DFT results

[r2SCAN] Th7Co3 (space group P6_3mc, No. 186): single-crystal elastic constant C11 = 111 GPa, single-crystal elastic constant C12 = 64.9 GPa, single-crystal elastic constant C13 = 51.9 GPa, single-crystal elastic constant C33 = 106 GPa, single-crystal elastic constant C44 = 19.4 GPa
[r2SCAN] ZrTaAlC (space group P63mc): single-crystal elastic constant C11 = 328 GPa, single-crystal elastic constant C12 = 80.5 GPa, single-crystal elastic constant C13 = 104 GPa, single-crystal elastic constant C33 = 278 GPa, single-crystal elastic constant C44 = 131 GPa
[r²SCAN+rVV10] C4H8CuO6 (space group P-1, No. 2): single-crystal elastic constant C44 = 9.0 GPa, single-crystal elastic constant C55 = 6.2 GPa, single-crystal elastic constant C66 = 10.3 GPa, single-crystal elastic constant C14 = -0.5 GPa, single-crystal elastic constant C15 = 0.3 GPa, single-crystal elastic constant C16 = 1.2 GPa
[r2SCAN] Ti5Fe6Al (space group Immm): single-crystal elastic constant C44 = 99.3 GPa, single-crystal elastic constant C55 = 154 GPa, single-crystal elastic constant C66 = 99.6 GPa